Simulation summary

GGA-PBEsol predicts that tetragonal Zr2TiFe2Cu [I4/mmm] has an enthalpy of formation of -0.21 eV atom⁻¹.
HSE gives hexagonal AlB2 [P6/mmm] (remark: doubtful: it includes the strain energy of another functional's geometry) an enthalpy of formation of -0.05 eV atom⁻¹. In experiments on it, the formation enthalpy is -67 kJ/mol (hexagonal).
r²SCAN predicts that orthorhombic LaGd2Al3F18 [Immm] has an enthalpy of formation of -4.08 eV atom⁻¹.
SevenNet-l3i5 (machine-learned potential) gives CaTaNbRu3 [I4/mmm] an enthalpy of formation of -0.26 eV atom⁻¹.
r²SCAN gives trigonal Cu3O [P-31m] an enthalpy of formation of -0.27 eV atom⁻¹.
WC predicts that SnSiO4 [C2221] (remark: doubtful: it includes the strain energy of another functional's geometry) has an enthalpy of formation of -2.05 eV atom⁻¹.
SG4 predicts that tetragonal Mg2Ru2Sn [P4/mbm] (remark: doubtful: it includes the strain energy of another functional's geometry) has an enthalpy of formation of -0.04 eV atom⁻¹.
r²SCAN gives monoclinic HfZrW2C4 [C2/m] an enthalpy of formation of -0.55 eV atom⁻¹.
r²SCAN gives hexagonal Ho2Fe6BC3 [P-6m2] (remark: doubtful: it relaxed to a cell whose proportions differ from the given one's by over 8%) an enthalpy of formation of 0.02 eV atom⁻¹.
PET-OMAD-S (machine-learned potential) gives NaHClBr [Cm] an enthalpy of formation of -1.10 eV atom⁻¹.
optB88-vdW predicts that orthorhombic Cs2CuAs [Cmcm] (remark: doubtful: it includes the strain energy of another functional's geometry) has an enthalpy of formation of -0.43 eV atom⁻¹.
OFR2 gives LiCd2La3Pd3 [Amm2] (remark: doubtful: it includes the strain energy of another functional's geometry) an enthalpy of formation of -0.64 eV atom⁻¹.
r²SCAN gives tetragonal Mg2Pt5P2 [P4/mmm] an enthalpy of formation of -0.74 eV atom⁻¹.
GGA-PBEsol predicts that CaCuIn [P-62m] has an enthalpy of formation of -0.30 eV atom⁻¹.
WC predicts that zinc-blende HgSe (remark: doubtful: it includes the strain energy of another functional's geometry) has an enthalpy of formation of -0.26 eV atom⁻¹. In the lab, it shows a formation enthalpy of -59.413 kJ/mol (sphalerite, 298 K).
PET-OMAD-S (machine-learned potential) predicts that Al3In2GaN2As4 [Cm] has an enthalpy of formation of -0.18 eV atom⁻¹.